Computed values

reaction MoCp(CO)2(NO)* → Mo(cyclo[CCHCHCHCH])(CO)2(NO)* + H* on Mo(321) precovered with 1.8 (Cp) per nm², 1.67 nm² cell
functional: harmonic transition-state theory on optB88-vdW//rev-vdW-DF2
remark: the same calculation in rev-vdW-DF2 missed its lab check on clean surfaces' barriers; an adsorbed state may be short-lived; may be too fast, as any rise to the separated fragments isn't counted
lg(k_fwd/s⁻¹) at 200 °C: 3.6
lg(k_fwd/s⁻¹) at 300 °C: 5.2
lg(k_fwd/s⁻¹) at 400 °C: 6.4

Br/Rh(100) with 0.9 Br atoms nm⁻² adsorbed on the originally clean surface, reaction Br(g) → Br(surface), 1.15 nm² cell
functional: rev-vdW-DF2//r²SCAN+rVV10
remark: r2SCAN+rVV10 missed its lab check
coverage-averaged reaction energy, 0 → this coverage: -3.70 eV

reaction Ru(C2H5)Cp(CO)2* → Ru(C2H5)(CO)2* + (Cp)* on Ru(0001) precovered with 3.1 C2H5 per nm², 1.59 nm² cell
functional: harmonic transition-state theory on rev-vdW-DF2
remark: this method missed its lab check on clean surfaces' barriers; the barrier may be too high, as the path starts above the reactants' lowest state; the path may rise further; any barrier to entering the layer is left out; only an estimate, as no saddle converged; may be too fast, as any rise to the separated fragments isn't counted
log10 of the reactive sticking coefficient at 300 °C, neglecting site blocking by the layer: 0.0

one Mg atom filling a single Ni vacancy 5.0 Å beneath the Ni/Si-terminated (010) facet of NiSi, axes b < a < c
functional: rev-vdW-DF2
perpendicular height of magnesium measured from the outermost atoms of the clean surface: -4.89 Å
Mg off-centering distance: 0.18 Å
nearest Mg–Si separation: 2.47 Å
nearest Mg–Ni separation: 2.60 Å
Bader charge on Mg: 1.49 e
maximum host-atom displacement: 0.29 Å

Si(110) surface with each topmost Si atom bonded to one H atom, etch step (*Si)(*SiH)SiI2 → the surface without it + SiI2(g) (SiI2 leaving; once the site has reacted with 1 HI), 1.25 nm² cell
functional: RPBE//r²SCAN+rVV10
remark: not checked against measurements
reaction energy to the adsorbed products, before desorption: -0.29 eV

hydrogenated amorphous carbon (a-C:H) with 36% H (modelled as C96H54), reaction C=C + NH3 → C(NH2)-CH of one molecule with one C=C bond, at one 1.35 Å bond picked as typical, with the attacked C bonded to 3 C, and the double bond's other C to 1 H and 2 C at angles of 120° and 124° to the bond, before the molecule comes
functional: r²SCAN+rVV10
remark: the glass is a bond-switching model
QTAIM charge of the attacked C center: -0.13 e
AIM charge on the double bond's other C: 0.10 e

cobalt (Fm-3m, #225), Cu solute atom at the (111) surface, unreconstructed, with the B step (close-packed, with a triangular microfacet), on the vicinal (332) surface with terraces 11.3 Å wide, one Cu per 7.3 Å of step, with Cu as an adatom on the terrace, in an hcp hollow
functional: GGA-PBEsol
height relative to the unrelaxed terrace: 1.83 Å
minimum Cu-Co distance: 2.35 Å

amorphous In-Ga-Zn-O (In:Ga:Zn = 3:1:1), In atom (with a share of the trapped electrons; neighbours O at 2.14, 2.15, 2.23 and 2.41 Å; nearest metal In at 2.85 Å; 4.0 Å from the defect) at interstitial H (charge -1; as a hydroxyl; nearest metals Zn at 2.3 Å, In at 2.5 Å, Zn at 2.5 Å, In at 2.7 Å and In at 3.0 Å)
functional: HSE06 ΔSCF on r²SCAN geometries
remark: not checked against measurements; a learned potential made the glass; metals trap two of the electrons, and in HSE06 such forms are almost never as stable as charge +1; without the cell's charged background, about 0.2 eV higher per unit of positive charge
In 3d XPS binding energy shift vs. the mean over In atoms in the defect-free film: -0.52 eV